{"compound": "bare Cu(111)", "system": "RuO4 adsorbed on a full inhibitor layer of 1,3-dimethylimidazol-2-ylidene (bound by IMe → C5H7N2* + ½ H2; 3.4 per nm²), 1.48 nm² cell, gas at 10 Pa", "method": "transition-state theory on optB88-vdW//r2SCAN+rVV10", "remark": "not checked against measurements; the inhibitors move aside, over an unknown barrier; with estimated vibrations", "log10 of the equilibrium fractional coverage by the intact molecule, ignoring reactions (250 °C)": 0.0}
{"compound": "non-crystalline SiO2 with 4.1 surface OH groups per square nanometer", "system": "MoOF4 adsorbed on a full inhibitor layer of acetic acid (bound by AcOH + OH* → C2H3O2* + H2O; 3.4 per nm²), less one molecule per cell,, A = 1.45 nm² per cell", "method": "r2SCAN+rVV10", "remark": "not checked against measurements; one patch of a glass that a learned potential made; the slab has a lower form", "molecular adsorption energy (negative if bound) [eV]": -1.09}
{"compound": "alpha-Ga2O3", "space_group": "R-3c", "system": "H on O's site", "method": "r2SCAN with HSE06 band edges", "remark": "this method missed its lab check", "highest stable charge [e]": 1, "lowest stable charge [e]": 0.00}
{"compound": "W(CO)6 adsorbed on a bare Cu2O(111) slab", "system": "adsorbed without dissociation, 0.81/nm²", "method": "rev-vdW-DF2//r2SCAN+rVV10", "remark": "not checked against measurements; the surface is metastable, as it has a lower form; a bond of the surface opens", "adsorption energy (negative if bound) [eV]": -1.04}
{"compound": "1T-hafnium disulphide", "space_group": "P-3m1", "system": "Sb-for-Hf substitution", "method": "HSE06 hybrid DFT", "remark": "this charge state isn't settled", "distance from the Sb atom to its nearest neighbour, S (charge +1) [Å]": 2.50, "displacement of the Sb atom from the lattice site (charge +1) [Å]": 0.00, "distance from the Sb atom to its nearest neighbour, S (charge -1) [Å]": 2.62, "displacement of the Sb atom from the lattice site (charge -1) [Å]": 0.01}
{"compound": "protonolysis reaction NbCl5 + HN(CH3)2 → Nb(N(CH3)2)Cl4 + HCl in the gas phase", "method": "transition-state theory with Eckart tunneling on PBE0-D3(BJ)//ωB97X-D3(BJ)", "remark": "the same calculation in ωB97M-V missed its lab check on rates", "log10 of the rate constant in cm³ molecule⁻¹ s⁻¹ (100 °C, high-pressure limit)": -19.0, "log10 of the rate constant in cm³ molecule⁻¹ s⁻¹ (200 °C, high-pressure limit)": -18.0, "log10 of the rate constant in cm³ molecule⁻¹ s⁻¹ (300 °C, high-pressure limit)": -17.3, "log10 of the rate constant in cm³ molecule⁻¹ s⁻¹ (400 °C, high-pressure limit)": -16.8}
{"compound": "InAs (indium(III) arsenide)", "space_group": "F-43m", "system": "P on As's site at the antiphase boundary on (110), after shear displacement parallel to the boundary plane, starting from the ideal structure, defect charge q = 0", "method": "PBEsol on r2SCAN geometries", "remark": "not checked against measurements", "segregation energy (on the site nearest the fault plane, negative if bound) [eV]": 0.005, "segregation energy (on the lowest site near the fault, negative if bound) [eV]": -0.014}
{"compound": "process e⁻ + InF3(CO) → InF2(CO)⁻ + F (DEA, gas phase, product anion as loosely associated fragments)", "method": "r2SCAN-D4//ωB97X-D3(BJ)", "remark": "not checked against measurements", "thermochemical threshold energy at 0 K [eV]": 1.55}